DFT results

With GGA-PBEsol, we obtain for the (110) surface of Ca2LaCu4Ga2 (space group C2/m) (7.8 Å film) a work function of 3.24 eV. Calculations on a two-dimensional crystal of CoFCl (space group P2$_1$/m, monoclinic) (2 ML) with rVV10 yield a cleavage energy of 0.26 J/m². Calculations on the $\mathrm{Sb_{Sn}}$ defect in Ca$_3$ZnAl$_3$Sn$_2$ (space group P31m, trigonal) (1-in-12 replacement) with HISS yield a density of states N(E) averaged over approximately E$_F$ ± 0.4 eV of 0.271 states/eV per atom. With r2SCAN meta-GGA, we obtain for the $\mathrm{P_{O}}$ defect (2-fold site) in weberite-type Ca$_2$Sb$_2$O$_7$ (1-in-28 replacement) a net μ$_{spin}$ per cell of 1 Bohr magnetons and a largest on-site spin moment of 0.478 Bohr magnetons.